DFT results

Task: estimate the r2SCAN+rVV10 result for amorphous 50La2O3-50Nb2O5 (mol%) (remark: a learned potential made the glass; this method failed its lab check; its conductivities tend to be low).
Answer: Allen-Feldman thermal conductivity at 300 K 0.697 W/(m K) and thermal diffusivity at 300 K 0.321 mm²/s

Task: estimate the r2SCAN+rVV10 result for amorphous Si30B42C21H7 (2.500 g/cc) (remark: a learned potential made the glass; this method failed its lab check; its conductivities tend to be low).
Answer: Allen-Feldman thermal conductivity at 300 K 1.07 W/(m K) and thermal diffusivity at 300 K 0.473 mm²/s

Q: What does r2SCAN+rVV10 give for amorphous Ca36B35Al29 oxide (remark: a learned potential made the glass; this method failed its lab check; its conductivities tend to be low)?
A: The Allen-Feldman thermal conductivity at 300 K is 0.826 W/(m K) and the thermal diffusivity at 300 K is 0.386 mm²/s.

Task: estimate the r2SCAN+rVV10 result for amorphous Si0.56Ca0.44O0.932N0.419 (remark: a learned potential made the glass; this method failed its lab check; its conductivities tend to be low).
Answer: Allen-Feldman thermal conductivity at 300 K 0.909 W/(m K) and thermal diffusivity at 300 K 0.433 mm²/s

Task: estimate the r2SCAN+rVV10 result for amorphous 46Al2O3-30.7MgO-23.4ZrO2 (mol%) (remark: a learned potential made the glass; this method failed its lab check; its conductivities tend to be low).
Answer: Allen-Feldman thermal conductivity at 300 K 1.33 W/(m K) and thermal diffusivity at 300 K 0.517 mm²/s

Task: estimate the r2SCAN+rVV10 result for amorphous Ge47In13Te40 (remark: a learned potential made the glass; this method failed its lab check; its conductivities tend to be low).
Answer: Allen-Feldman thermal conductivity at 300 K 0.172 W/(m K) and thermal diffusivity at 300 K 0.126 mm²/s

Q: What does r2SCAN+rVV10 give for amorphous Ti30Nb26Ta24Hf20 oxide (remark: a learned potential made the glass; this method failed its lab check; its conductivities tend to be low)?
A: The Allen-Feldman thermal conductivity at 300 K is 0.790 W/(m K) and the thermal diffusivity at 300 K is 0.341 mm²/s.

Q: What does r2SCAN+rVV10 give for amorphous Si52Y21Mg17Al10 oxynitride with 20% N (remark: a learned potential made the glass; this method failed its lab check; its conductivities tend to be low)?
A: The Allen-Feldman thermal conductivity at 300 K is 0.961 W/(m K) and the thermal diffusivity at 300 K is 0.437 mm²/s.

Q: What does r2SCAN+rVV10 give for amorphous Zn74Si14In12 oxide (remark: a learned potential made the glass; this method failed its lab check; its conductivities tend to be low)?
A: The Allen-Feldman thermal conductivity at 300 K is 0.713 W/(m K) and the thermal diffusivity at 300 K is 0.276 mm²/s.

Q: What does r2SCAN+rVV10 give for amorphous Ge33Te49S18 (remark: a learned potential made the glass; this method failed its lab check; its conductivities tend to be low)?
A: The Allen-Feldman thermal conductivity at 300 K is 0.132 W/(m K) and the thermal diffusivity at 300 K is 0.108 mm²/s.

Task: estimate the r2SCAN+rVV10 result for amorphous Ta80Ti13Si7 oxide (remark: a learned potential made the glass; this method failed its lab check; its conductivities tend to be low).
Answer: Allen-Feldman thermal conductivity at 300 K 0.673 W/(m K) and thermal diffusivity at 300 K 0.310 mm²/s

Task: estimate the r2SCAN+rVV10 result for amorphous Ge6S50Te44 (remark: a learned potential made the glass; this method failed its lab check; its conductivities tend to be low).
Answer: Allen-Feldman thermal conductivity at 300 K 0.139 W/(m K) and thermal diffusivity at 300 K 0.111 mm²/s

Task: estimate the r2SCAN+rVV10 result for amorphous Ge10Sb8Te82 (remark: a learned potential made the glass; this method failed its lab check; its conductivities tend to be low).
Answer: Allen-Feldman thermal conductivity at 300 K 0.137 W/(m K) and thermal diffusivity at 300 K 0.121 mm²/s

Task: estimate the r2SCAN+rVV10 result for amorphous Ge31Se57S12 (remark: a learned potential made the glass; this method failed its lab check; its conductivities tend to be low).
Answer: Allen-Feldman thermal conductivity at 300 K 0.153 W/(m K) and thermal diffusivity at 300 K 0.121 mm²/s

Task: estimate the r2SCAN+rVV10 result for amorphous 40.8Ta2O5-26.8SiO2-22.5TiO2-9.9HfO2 (mol%) (remark: a learned potential made the glass; this method failed its lab check; its conductivities tend to be low).
Answer: Allen-Feldman thermal conductivity at 300 K 0.692 W/(m K) and thermal diffusivity at 300 K 0.323 mm²/s

Task: estimate the r2SCAN+rVV10 result for amorphous Hf0.72Sr0.28O1.067N0.436 (remark: a learned potential made the glass; this method failed its lab check; its conductivities tend to be low).
Answer: Allen-Feldman thermal conductivity at 300 K 0.694 W/(m K) and thermal diffusivity at 300 K 0.311 mm²/s

Q: What does r2SCAN+rVV10 give for amorphous 24.2Ga2O3-42.2SnO2-33.5ZnO (mol%) (remark: a learned potential made the glass; this method failed its lab check; its conductivities tend to be low)?
A: The Allen-Feldman thermal conductivity at 300 K is 0.859 W/(m K) and the thermal diffusivity at 300 K is 0.326 mm²/s.

Task: estimate the r2SCAN+rVV10 result for amorphous Hf49Ti29Al22 oxide (remark: a learned potential made the glass; this method failed its lab check; its conductivities tend to be low).
Answer: Allen-Feldman thermal conductivity at 300 K 0.896 W/(m K) and thermal diffusivity at 300 K 0.346 mm²/s

Q: What does r2SCAN+rVV10 give for amorphous C53H40Si7 at 1.927 g/cm³ (remark: a learned potential made the glass; this method failed its lab check; its conductivities tend to be low)?
A: The Allen-Feldman thermal conductivity at 300 K is 0.856 W/(m K) and the thermal diffusivity at 300 K is 0.454 mm²/s.

Q: What does r2SCAN+rVV10 give for amorphous Ge38Sb23Se39 (remark: a learned potential made the glass; this method failed its lab check; its conductivities tend to be low)?
A: The Allen-Feldman thermal conductivity at 300 K is 0.177 W/(m K) and the thermal diffusivity at 300 K is 0.126 mm²/s.

Q: What does r2SCAN+rVV10 give for amorphous Al69La31 oxide (remark: a learned potential made the glass; this method failed its lab check; its conductivities tend to be low)?
A: The Allen-Feldman thermal conductivity at 300 K is 0.904 W/(m K) and the thermal diffusivity at 300 K is 0.408 mm²/s.

Task: estimate the r2SCAN+rVV10 result for amorphous Ge44As20Te36 (remark: a learned potential made the glass; this method failed its lab check; its conductivities tend to be low).
Answer: Allen-Feldman thermal conductivity at 300 K 0.171 W/(m K) and thermal diffusivity at 300 K 0.125 mm²/s

Task: estimate the r2SCAN+rVV10 result for amorphous Ge27Se45Te28 (remark: a learned potential made the glass; this method failed its lab check; its conductivities tend to be low).
Answer: Allen-Feldman thermal conductivity at 300 K 0.128 W/(m K) and thermal diffusivity at 300 K 0.106 mm²/s

Q: What does r2SCAN+rVV10 give for amorphous Sn62Zn24Hf14 oxide (remark: a learned potential made the glass; this method failed its lab check; its conductivities tend to be low)?
A: The Allen-Feldman thermal conductivity at 300 K is 0.808 W/(m K) and the thermal diffusivity at 300 K is 0.319 mm²/s.

Task: estimate the r2SCAN+rVV10 result for amorphous Si0.9Y0.1O0.549N0.934 (remark: a learned potential made the glass; this method failed its lab check; its conductivities tend to be low).
Answer: Allen-Feldman thermal conductivity at 300 K 1.04 W/(m K) and thermal diffusivity at 300 K 0.534 mm²/s

Task: estimate the r2SCAN+rVV10 result for amorphous Si0.59Sr0.33Ca0.08O0.651N0.626 (remark: a learned potential made the glass; this method failed its lab check; its conductivities tend to be low).
Answer: Allen-Feldman thermal conductivity at 300 K 0.673 W/(m K) and thermal diffusivity at 300 K 0.349 mm²/s

Task: estimate the r2SCAN+rVV10 result for amorphous 61.5HfO2-18.3Al2O3-20.1SiO2 (mol%) (remark: a learned potential made the glass; this method failed its lab check; its conductivities tend to be low).
Answer: Allen-Feldman thermal conductivity at 300 K 0.794 W/(m K) and thermal diffusivity at 300 K 0.328 mm²/s

Q: What does r2SCAN+rVV10 give for amorphous Y79Al16La5 oxide (remark: a learned potential made the glass; this method failed its lab check; its conductivities tend to be low)?
A: The Allen-Feldman thermal conductivity at 300 K is 0.891 W/(m K) and the thermal diffusivity at 300 K is 0.386 mm²/s.

Task: estimate the r2SCAN+rVV10 result for amorphous As29Sb10In9Se52 (remark: a learned potential made the glass; this method failed its lab check; its conductivities tend to be low).
Answer: Allen-Feldman thermal conductivity at 300 K 0.157 W/(m K) and thermal diffusivity at 300 K 0.114 mm²/s

Q: What does r2SCAN+rVV10 give for amorphous Sb22As18Se60 (remark: a learned potential made the glass; this method failed its lab check; its conductivities tend to be low)?
A: The Allen-Feldman thermal conductivity at 300 K is 0.159 W/(m K) and the thermal diffusivity at 300 K is 0.119 mm²/s.

Q: What does r2SCAN+rVV10 give for amorphous La43Al22Hf18Zr17 oxynitride with 46% N (remark: a learned potential made the glass; this method failed its lab check; its conductivities tend to be low)?
A: The Allen-Feldman thermal conductivity at 300 K is 0.710 W/(m K) and the thermal diffusivity at 300 K is 0.336 mm²/s.

Q: What does r2SCAN+rVV10 give for amorphous C36Si29H26N9 at 1.934 g/cm³ (remark: a learned potential made the glass; this method failed its lab check; its conductivities tend to be low)?
A: The Allen-Feldman thermal conductivity at 300 K is 0.682 W/(m K) and the thermal diffusivity at 300 K is 0.410 mm²/s.